DFT results

ordered In0.5Ga1.5O3 (space group Cm) by Meep, on r2SCAN with the gap of HSE06 => WGP extinction ratio at λ = 193 nm 9.6 dB, transmittance of the wire-grid polarizer at 193 nm 56 %
kieserite-type NiSeO4·H2O by Meep, on r2SCAN+U with the gap of HSE06 => WGP extinction ratio at λ = 193 nm 10.2 dB, transmittance of the wire-grid polarizer at 193 nm 54 %
Bi3Te2Se2 (space group C2/m) by Meep, on r2SCAN => WGP extinction ratio at λ = 193 nm 4.3 dB, transmittance of the wire-grid polarizer at 193 nm 18 %
dolomite-type BaSn(BO3)2 by Meep, on r2SCAN with the gap of HSE06 => WGP extinction ratio at λ = 193 nm 1.8 dB, transmittance of the wire-grid polarizer at 193 nm 86 %
BiV5O10 (space group P1) by Meep, on r2SCAN+U with the gap of HSE06 => WGP extinction ratio at λ = 193 nm 38.7 dB, transmittance of the wire-grid polarizer at 193 nm 27 %
Au3Pb (space group I4/mmm) by Meep, on r2SCAN => WGP extinction ratio at λ = 193 nm 12.4 dB, transmittance of the wire-grid polarizer at 193 nm 25 %
Tb5Ru2O12 (space group C2/m), gap: own, wavelength: 193, period: 100, width: 30, height: 150 by Meep, on r2SCAN => WGP extinction ratio at λ = 193 nm 30.2 dB, transmittance of the wire-grid polarizer at 193 nm 26 %
AuGe4 (space group Ccce), gap: HSE06, wavelength: 193, period: 100, width: 30, height: 150 by an index that was given by hand (remark: with an index that was given by hand) => WGP extinction ratio at λ = 193 nm 11.3 dB, transmittance of the wire-grid polarizer at 193 nm 28 %, index of refraction of the film at 193 nm 0.95, film extinction coefficient at 193 nm 2.09
Mg3Se4O10Cl2 (space group C2/m) by Meep, on r2SCAN+U with the gap of HSE06 => WGP extinction ratio at λ = 193 nm 13.6 dB, transmittance of the wire-grid polarizer at 193 nm 47 %
Sc3HfO (space group P4/mmm) by Meep, on r2SCAN => WGP extinction ratio at λ = 193 nm 11.1 dB, transmittance of the wire-grid polarizer at 193 nm 23 %
Mg2CdSe3 (space group Cc), gap: G0W0, wavelength: 193, period: 100, width: 30, height: 150 by Meep, on r2SCAN with the gap of G0W0@r2SCAN => WGP extinction ratio at λ = 193 nm 41.4 dB, transmittance of the wire-grid polarizer at 193 nm 18 %
Th3SiBi2 (space group Fddd), gap: HSE06, wavelength: 193, period: 100, width: 30, height: 150 by Meep, on r2SCAN => WGP extinction ratio at λ = 193 nm 15.5 dB, transmittance of the wire-grid polarizer at 193 nm 34 %
BaDy2NiO5 (space group Immm) by Meep, on r2SCAN+U with the gap of HSE06 => WGP extinction ratio at λ = 193 nm 13.0 dB, transmittance of the wire-grid polarizer at 193 nm 45 %
body-centered tetragonal Sn (space group I4/mmm) by Meep, on r2SCAN => WGP extinction ratio at λ = 193 nm 1.5 dB, transmittance of the wire-grid polarizer at 193 nm 31 %